First-principles data

Task: estimate the r2SCAN+rVV10 with HSE06 band edges result for Ga(010) on NaF(001) (rock salt structure).
Answer: n-type Schottky barrier height 4.43 eV

Task: estimate the r²SCAN result for tetragonal Ni<sub>2</sub>Mn in I4<sub>1</sub>/amd (remark: the magnetic order is undecided).
Answer: largest site-resolved magnetic moment 3.56 μB, magnetization 1.646 T, modulus of the electron spin polarization P(E<sub>F</sub>) 35 % and energy of the lowest non-ferromagnetic order relative to the ferromagnetic state 2 meV per magnetic atom

Q: What does r2SCAN+rVV10 give for F-43m BeTe(110) on Pnma La2TiO5(001)?
A: The separation work is 1.62 J m⁻², the minimum interfacial distance is 1.50 Å and the interface dipole barrier is 2.50 eV.

Q: What does r2SCAN+rVV10 give for RuIn<sub>3</sub>(100) (P4<sub>2</sub>/mnm) on HfO<sub>2</sub>(001) (P4<sub>2</sub>/nmc), coincidence cell 2?
A: The separation work is 0.740 J m⁻², the minimum interfacial distance is 2.25 Å and the interface dipole barrier is 0.200 eV.

Task: estimate the r2SCAN+rVV10 result for a lithium cobalt oxide (0001) [R-3m]/tin dioxide (101) [P4_2/mnm] stack.
Answer: separation work 1.35 J m⁻², minimum interfacial distance 1.87 Å and interface dipole barrier -3.07 eV

Task: estimate the r2SCAN+rVV10 result for CaI<sub>2</sub>(0001) (P-3m1) on Ga<sub>4</sub>GeO<sub>8</sub>(20-1) (C2/m).
Answer: separation work 0.179 J m⁻², minimum interfacial distance 2.45 Å and interface dipole barrier -0.337 eV

Task: estimate the r2SCAN+rVV10 result for NaI(100) (Fm-3m) on RuTe<sub>2</sub>(100) (Pa-3).
Answer: separation work 0.418 J m⁻², minimum interfacial distance 3.04 Å and interface dipole barrier -0.917 eV

Task: estimate the r2SCAN+rVV10 with HSE06 band edges result for P-4m2 AlInAs2(001) [zincblende (100)] on Fm-3m GeTe(100).
Answer: hole barrier from AlInAs<sub>2</sub> into GeTe -1.01 eV and electron barrier from GeTe into AlInAs<sub>2</sub> 0.109 eV

Q: What does r2SCAN+rVV10 give for MnIr(110) (P4/mmm) on Nd<sub>2</sub>O<sub>2</sub>S(0001) (P-3m1)?
A: The minimum interfacial distance is 1.98 Å and the interface dipole barrier is 1.66 eV.

Q: What does r²SCAN give for amorphous SiO2/HfO2 with an oxide layer of 50% Sc and 50% Yb (remark: a learned potential made the glass)?
A: The ΔV<sub>th</sub> is -0.017 V, the increase in stack thickness is 2.31 Å and the formation energy per cation from the crystalline oxide is 0.184 eV.

Task: estimate the a dielectric-dependent hybrid with spin–orbit coupling result for the interface of SrSnO<sub>3</sub> with PbTiO<sub>3</sub>, coherently strained to (001)-oriented AgTaO<sub>3</sub>.
Answer: hole barrier from SrSnO<sub>3</sub> into PbTiO<sub>3</sub> -1.84 eV, computed band gap of SrSnO<sub>3</sub> 4.67 eV and computed band gap of PbTiO<sub>3</sub> 2.46 eV

Task: estimate the r2SCAN+rVV10 with HSE06 band edges result for the Al(100)/monolayer MoSe<sub>2</sub> junction (remark: this method failed a lab check: a barrier's change between two contacts, against spectra).
Answer: n-type Schottky barrier height 0.689 eV and p-type Schottky barrier height 1.12 eV

Task: estimate the r2SCAN+rVV10 with HSE06 band edges result for Fm-3m BaF2(110) on Fm-3m MgO(100).
Answer: hole barrier from BaF<sub>2</sub> into MgO -3.55 eV and electron barrier from MgO into BaF<sub>2</sub> -1.41 eV

Q: What does r2SCAN+rVV10 give for VP(10-10) (P6<sub>3</sub>/mmc) on Cu(110) (Fm-3m), coincidence cell 4?
A: The separation work is 2.52 J m⁻², the minimum interfacial distance is 2.15 Å and the contact potential difference (CPD) is 0.342 eV.

Task: estimate the r2SCAN+rVV10 result for Cd(0001) (P6<sub>3</sub>/mmc) on GeO<sub>2</sub>(10-11) (P3<sub>1</sub>21).
Answer: minimum interfacial distance 2.20 Å

Q: What does r2SCAN+rVV10 give for YF<sub>3</sub>(010) (Pnma) on ScNiSb(110) (F-43m)?
A: The separation work is 0.725 J m⁻², the minimum interfacial distance is 2.15 Å and the interface dipole barrier is -0.342 eV.

Task: estimate the r2SCAN+rVV10 result for Cu<sub>2</sub>SnTe<sub>3</sub>(010) (Imm2) on GeAsSe(001) (Pnna) (remark: this method failed a lab check: work of separation).
Answer: separation work 0.206 J m⁻²

Q: What does r2SCAN+rVV10 with HSE06 band edges give for Sr<sub>3</sub>P<sub>2</sub>O<sub>8</sub>(01-15) (R-3m) on a Cu<sub>2</sub>CdSnS<sub>4</sub>(103) (I-42m) substrate?
A: The hole barrier from Sr<sub>3</sub>P<sub>2</sub>O<sub>8</sub> into Cu<sub>2</sub>CdSnS<sub>4</sub> is -3.16 eV and the electron barrier from Cu<sub>2</sub>CdSnS<sub>4</sub> into Sr<sub>3</sub>P<sub>2</sub>O<sub>8</sub> is 3.30 eV.

Q: What does HSE06 with spin–orbit coupling give for the interface of InGaAs (68.75% In) with GaAsSb (75% Sb), coherently strained to (001)-oriented InAs?
A: The electron barrier from In<sub>0.6875</sub>Ga<sub>0.3125</sub>As into GaAs<sub>0.25</sub>Sb<sub>0.75</sub> is 0.580 eV, the hole barrier from In<sub>0.6875</sub>Ga<sub>0.3125</sub>As into GaAs<sub>0.25</sub>Sb<sub>0.75</sub> is -0.408 eV, the computed band gap of In<sub>0.6875</sub>Ga<sub>0.3125</sub>As is 0.205 eV and the computed band gap of GaAs<sub>0.25</sub>Sb<sub>0.75</sub> is 0.377 eV.

Task: estimate the r2SCAN+rVV10 result for P63/mmc WSe2(0001) on C2/m AlWO4(20-1).
Answer: separation work 0.337 J m⁻², minimum interfacial distance 2.97 Å and interface dipole barrier -0.502 eV

Task: estimate the r2SCAN+rVV10 result for chalcopyrite MgGeAs<sub>2</sub>.
Answer: net magnetization 0.00 μB/atom

Task: estimate the r2SCAN+rVV10 result for Cmc21 Mg2PN3(100) on P63mc BeO(0001)A.
Answer: separation work 1.67 J m⁻², minimum interfacial distance 1.63 Å and interface dipole barrier -0.0665 eV

Q: What does HSE06 with spin–orbit coupling give for the interface of InAlAs (56.25% In) with InP, coherently strained to (001)-oriented InP?
A: The electron barrier from In<sub>0.5625</sub>Al<sub>0.4375</sub>As into InP is -0.139 eV, the hole barrier from In<sub>0.5625</sub>Al<sub>0.4375</sub>As into InP is 0.230 eV, the computed band gap of In<sub>0.5625</sub>Al<sub>0.4375</sub>As is 1.29 eV and the computed band gap of InP is 1.38 eV.

Task: estimate the r2SCAN+rVV10 result for Pt(100) (Fm-3m) on CaSc<sub>2</sub>O<sub>4</sub>(100) (Pnma) (remark: this method failed a lab check: work of separation).
Answer: separation work 1.40 J m⁻²

Q: What does r2SCAN+rVV10 give for P63/mmc Zr(10-11) on I4/mmm Gd2BiO2(103), fit 2?
A: The separation work is 2.27 J m⁻², the minimum interfacial distance is 2.04 Å and the contact potential difference (CPD) is -0.0522 eV.

Task: estimate the r2SCAN+rVV10 with HSE06 band edges result for a TaSi<sub>2</sub>(10-10) (P6<sub>4</sub>22) contact to SiO<sub>2</sub>(001) (I-42d) (remark: this method failed a lab check: a barrier's change between two metals on one substrate).
Answer: n-type Schottky barrier height 3.17 eV and p-type Schottky barrier height 4.65 eV

Task: estimate the r2SCAN+rVV10 result for Cr<sub>3</sub>C<sub>2</sub>(001) (Pnma) on La(110) (Fm-3m).
Answer: separation work 3.16 J m⁻², minimum interfacial distance 2.60 Å and contact potential difference (CPD) 1.94 eV

Q: What does r2SCAN+rVV10 with HSE06 band edges give for C2/c SrGeO3(10-1) on R-3m Sb2Te3(0001)?
A: The hole barrier from SrGeO<sub>3</sub> into Sb<sub>2</sub>Te<sub>3</sub> is -3.33 eV and the electron barrier from Sb<sub>2</sub>Te<sub>3</sub> into SrGeO<sub>3</sub> is 1.73 eV.

Task: estimate the r2SCAN+rVV10 result for NiGe(001) (Pnma) on AgInTe<sub>2</sub>(001) (I-42d).
Answer: minimum interfacial distance 2.49 Å and interface dipole barrier -0.763 eV

Task: estimate the r2SCAN+rVV10 result for Mo(100) (Im-3m) on RbCaF<sub>3</sub>(100) (Pm-3m).
Answer: minimum interfacial distance 2.31 Å and interface dipole barrier 2.79 eV

Q: What does r2SCAN+rVV10 give for Pnma Ca2Sn(100) on F-43m BAs(110)?
A: The separation work is 1.08 J m⁻², the minimum interfacial distance is 2.49 Å and the interface dipole barrier is -2.70 eV.

Q: What does r2SCAN+rVV10 give for NaBr(100) (Fm-3m) on Sr<sub>3</sub>Sn<sub>2</sub>O<sub>7</sub>(100) (Cmcm)?
A: The separation work is 0.836 J m⁻², the minimum interfacial distance is 2.36 Å and the interface dipole barrier is 1.71 eV.